compound; symmetry; case; theory; remark; result; expt.
CsAgO; I4/mmm; Pb_Ag center, 1 in 12; DFT (r2SCAN); -; "total spin magnetic moment of the cell 1 μ_B; highest spin moment of any atom 0.075 μ_B"; -
Fe3Co; P4/nmm; (100)-oriented surface, 4.2 Å film; DFT (r2SCAN); -; surface energy σ 2.84 J m-2; -
Sc4RuInGa2; R-3m; Hf substituting for Sc (14-fold site), 1 in 16; DFT (r2SCAN); -; "lattice parameter a 4.753 Å; c 23.18 Å; ⟨d⟩ from the doped site to its 14 NNs 3.050 Å; relative change in volume per atom 0.083 %"; -
MgY2Sc; P4mm; neutral Mg_Sc center, 32-atom cell; hybrid DFT (HSE06); -; density of states within about 0.4 eV of the Fermi energy 1.033 states/eV per atom; -
In2Sb2Se3Te3; P1; S substituting for Te (site 3 of 3), 1 in 9; rVV10; -; density of states within about 0.4 eV of the Fermi energy 0.324 states/eV per atom; -
Ti4TaN4; I4/m; (100)-oriented surface, 13.3 Å film; DFT (r2SCAN); -; workfunction 2.89 eV; -
V3Cr5; P4/mmm; (110) surface, 4.0 Å film; DFT (PBEsol); -; surface energy σ 3.36 J m-2; -
La5Ag3; P4/mmm; (110)-oriented surface, 10.6 Å film; vdW-DF2; doubtful: it includes the strain energy of another functional's geometry; surface energy σ 0.79 J m-2; -
NiO; Fm-3m; -; DFT (r2SCAN); "not the ground state; doubtful"; spin polarization ratio near the Fermi energy 41.96 %; -
HfZrAg; I4mm; -; r²SCAN+rVV10+SOC; -; density of states within about 0.4 eV of the Fermi energy 0.519 states/eV per atom; -
Ru3CuAl2; P-3m1; (10-10)-oriented surface, 3.6 Å film; hybrid DFT (HSE06); -; density of states within about 0.2 eV of the Fermi energy 0.558 states/eV per atom; -
Ti3VWC5; R3m; B substituting for C (site 4 of 5), 1 in 20; SevenNet-0 (machine-learned potential); -; substitutional energy -0.51 eV; -
silver gallium selenide (AgGaSe2); P-4m2; Al_Ga center, 1 in 8; hybrid DFT (HSE06); -; "theoretical widest gap in the density of states around E_F 1.023 eV; theoretical energy gap between occupied and unoccupied states 1.023 eV"; undoped AgGaSe2 (I-42d): band gap 1.83 eV (direct)
sodium antimony disulfide (NaSbS2); -; (001) surface slab, about 11 Å thick, with Tl for the outermost Na; GW (G₀W₀@r²SCAN); -; theoretical min. direct gap 1.180 eV; -
Hf3Zr4CN6; P1; neutral V_Zr center (site 1 of 4), 28-atom cell, from the pure elements; PET-MAD-S 1.6 (machine-learned potential); -; formation energy 3.23 eV; -
θ-Al2Cu; -; (101)-oriented surface, 9.4 Å film; DFT (PBEsol); -; theoretical bandgap 0.00 eV; bulk Al2Cu (Al2Cu type, I4/mcm): band gap 0 eV (a metal, no gap)
AgGa2S3I; Cm; P_S center (next to 2 Ag and 2 Ga), 1 in 15; hybrid DFT (HSE06); -; "lattice parameter a 12.98 Å; b-axis lattice constant 3.737 Å; c 7.344 Å; ⟨d⟩ from the doped site to its 4 NNs 2.390 Å; relative change in volume per atom 0.149 %"; -
Ba2AuO4; I4/mmm; (001)-oriented surface, 6.4 Å film; DFT (PBEsol); -; density of states within about 0.2 eV of the Fermi energy 0.280 states/eV per atom; -
Bi2SSeI2; Pm; -; HSE06+D3; -; "lattice parameter a 6.909 Å; b-axis lattice constant 4.200 Å; c 7.493 Å; calculated density 5.987 g/cm³; average distance from each atom to its closest neighbor 2.871 Å; ∠(a, c) of the conventional cell 93.12 degrees"; -
Sn3Br2I4; P-3m1; Se substituting for Br, 12.5% Se; DD-r²SCANH; -; theoretical energy gap between occupied and unoccupied states 0.000 eV; -
TaPd3; Pmmn; (100)-oriented surface, 9.1 Å film; r²SCAN+SOC; doubtful: it includes the strain energy of another functional's geometry; surface energy σ 1.94 J m-2; -
Sr3MoO6; R-3; La_Sr center, 1 in 12; PBEsol+DMFT; -; "maximum dynamically screened moment of a d shell in the paramagnetic state 0.861 μ_B; maximum instantaneous local moment of a d shell 1.644 μ_B"; -
KNa2SbCl6; R3; Mg_Na center (site 1 of 2), 1 in 8; HISS; -; "theoretical widest gap in the density of states around E_F 3.875 eV; theoretical energy gap between occupied and unoccupied states 0.000 eV; total spin magnetic moment of the cell 1 μ_B; highest spin moment of any atom 0.122 μ_B"; -
vanadium (V); Im-3m; Ag_V center, 1 in 54; LDA+SOC; doubtful; substitutional energy 0.59 eV; -